DFT results

compound & symmetry & system & method & remark & result \\
\hline
CuIn3 & P2_1/m & - & hybrid DFT (HSE06) & doubtful: it includes the strain energy of another functional's geometry & ΔHf 0.0 eV/atom \\
Al6BP7 & R3m & neutral vacant Al site (site 2 of 6), 42-atom cell, from the pure elements & DFT (LDA) & doubtful: it includes the strain energy of another functional's geometry & defect formation enthalpy ΔHf 5.1 eV \\
epsilon-Fe2N-type tungsten semicarbide & - & - & hybrid DFT (HSE06) & - & electronic density of states near the Fermi level (within about 0.2 eV) 0.455 states/eV per atom \\
potassium dititanate & C2/m & (010) surface plane, 5.7 Å film & r²SCAN+D3(BJ)-ATM & - & electron affinity χ 1.5 eV \\